First-principles data

Cu3OF5 (P-1, No. 2)
functional: HSE06 hybrid DFT
calculated E_gap: 0.07 eV

PrPtSn (P-62m, No. 189)
functional: r2SCAN meta-GGA
modulus of rigidity (G): 51.3 GPa
modulus of elasticity: 133 GPa
Poisson's ratio σ: 0.29
D_calc: 10.8 g/cm³
modulus of hydrostatic compression: 107 GPa
universal anisotropy: 0.13

copper niobate (C2, No. 5)
functional: r2SCAN meta-GGA
nearest-neighbour Nb–O distance: 1.83 Å
nearest-neighbour Cu–O distance: 1.97 Å

Ba2BiNbO6 (C2/m)
functional: r2SCAN meta-GGA
single-crystal elastic constant C11: 224 GPa
single-crystal elastic constant C12: 75.1 GPa
single-crystal elastic constant C13: 100 GPa
single-crystal elastic constant C22: 209 GPa
single-crystal elastic constant C23: 109 GPa
single-crystal elastic constant C33: 214 GPa

Hf4AuZnC2 (P-6m2, No. 187)
functional: r2SCAN meta-GGA
nearest-neighbour Hf–C distance: 2.27 Å
nearest-neighbour Hf–Au distance: 2.93 Å
nearest-neighbour Hf–Zn distance: 2.96 Å

SNGS (P321, No. 150)
functional: r2SCAN meta-GGA
mean Sr Bader volume: 17.1 Å^3
mean Ga Bader volume: 8.1 Å^3
mean Nb Bader volume: 8.8 Å^3
mean Si Bader volume: 2.9 Å^3
mean O Bader volume: 15.2 Å^3

Ca2Pt7CuP3 (I-4m2, No. 119)
functional: r2SCAN meta-GGA
interband ε2 at 0.5 eV: 52
interband ε2 at 0.75 eV: 49
interband ε2 at 1 eV: 49
interband ε2 at 1.25 eV: 39
interband ε2 at 1.5 eV: 27
interband ε2 at 2 eV: 20

C12H16ClN3O2S (P-1, No. 2)
functional: r²SCAN+rVV10
nearest-neighbour H–O distance: 0.97 Å
nearest-neighbour H–N distance: 1.02 Å
nearest-neighbour C–H distance: 1.08 Å
nearest-neighbour C–O distance: 1.23 Å
nearest-neighbour C–N distance: 1.31 Å
C–C nearest-neighbor distance: 1.38 Å